Calculated properties

When Hf11N12 (space group P-1, No. 2) is calculated with r²SCAN, the average Bader charge of Hf is 2.12 e and the average Bader charge of N is -1.94 e. We ran r²SCAN on Zn2Ti3O8 (space group P63mc) and found that its ratio of bulk to shear moduli (K/G) is 2.92, its compressional wave velocity is 7.12 km s⁻¹, its transverse speed of sound is 3.45 km s⁻¹, its vm is 3.88 km s⁻¹, its T_Debye is 521 K and its minimum lattice thermal conductivity is 1.6 W/mK. When FeBi2 (space group I4/mcm) is calculated with r²SCAN, the number of electrons in occupied 3d states per Fe atom is 6.7, the normalized first moment of the occupied Fe 3d projected density of states about EF is -2.85 eV, the number of electrons in occupied 6s states per Bi atom is 1.9, the normalized first moment of the occupied Bi 6s projected density of states about EF is -11.10 eV, the number of electrons in occupied 6p states per Bi atom is 3.3 and the normalized first moment of the occupied Bi 6p projected density of states about EF is -3.30 eV. We ran r²SCAN on SrCu5Si2 (space group Immm, No. 71) and found that its average Bader charge of Sr is 1.37 e, its average Bader charge of Cu is -0.19 e and its average Bader charge of Si is -0.20 e. When Y3AsS2 (space group Immm, No. 71) is calculated with r²SCAN, the imaginary part of the dielectric constant due to interband transitions at 3 eV is 3.1 and the imaginary part of the dielectric constant due to interband transitions at 5 eV is 6.5. We ran r2SCAN+rVV10 on La5Se6 (space group C2/m, No. 12) and found that its reflectance trough wavelength is 700 nm and its dip reflectivity R_dip is 8 %. We ran r²SCAN on TiCu2Au2 (space group C2/m, No. 12) and found that its real permittivity ε′ at 633 nm is 3.4 and its imaginary part of the dielectric function at 633 nm is 22. When BaAg2GeSe2S2 (space group C2) is calculated with r2SCAN+rVV10, the shortest Ge–S distance is 2.22 Å, the shortest Ge–Se distance is 2.35 Å, the shortest Ag–S distance is 2.57 Å and the shortest Ba–S distance is 3.28 Å. We ran r²SCAN on Y2Fe2Ga2C (space group C2/m, No. 12) and found that its average Bader charge of Y is 1.70 e, its average Bader charge of Fe is 0.06 e, its average Bader charge of Ga is -0.90 e and its average Bader charge of C is -1.73 e. We ran r²SCAN on RbLaGe(CN2)4 (space group I-4, No. 82) and found that its Vzz(C) is -3.58 ×10²¹ V/m² and its electric field gradient asymmetry η at the carbon nucleus is 0.10. When C10H16CoN2O4S4 (space group P2_1/c, No. 14) is calculated with r2SCAN+rVV10 shifted to the HSE06 gap, the direct optical absorption onset E_onset at 1 μm⁻¹ is 4.35 eV, the theoretical optical absorption onset relative to Eg is 0.60 eV, the direct optical absorption onset E_onset at 10 μm⁻¹ is 5.14 eV, the direct absorption coefficient at 589 nm is 0.00 per μm and the ideal solar cell efficiency η (thickness L = 0.5 μm, direct absorption) is 0.0 %. When Ag3OF (space group P21/c) is calculated with r²SCAN, the hole effective mass along the b axis is 0.48 m_0, the mh* (8° from a) is 2.9 m_0 and the effective mass of holes at 8° to the ab-plane normal is 14 m_0. When MnGa2Se2S2 (space group P1, No. 1) is calculated with r²SCAN, the electron effective mass along a direction 7° from [100] is 1.0 m_0, the effective mass of electrons at an angle of 14° to [1−11] is 1.5 m_0 and the effective mass of electrons at an angle of 20° to [111] is 2.1 m_0. When NiAs-type CrTe (space group P63/mmc) is calculated with r²SCAN, the Vzz(Cr) is -0.16 ×10²¹ V/m², the electric field gradient asymmetry η at the chromium nucleus is 0.12, the magnitude of e²qQ/h at the Cr site is 0.563 MHz, the highest nuclear quadrupole resonance frequency of chromium is 0.282 MHz, the Vzz(Te) is -3.12 ×10²¹ V/m² and the electric field gradient asymmetry η at the tellurium nucleus is 0.00. We ran r²SCAN on MgNiP (space group P4/nmm, No. 129) and found that its reflectance trough wavelength is 670 nm and its dip reflectivity R_dip is 21 %. When Zr2CrB6 (space group P6/mmm, No. 191) is calculated with r²SCAN, the volume per atom is 10 A^3/atom.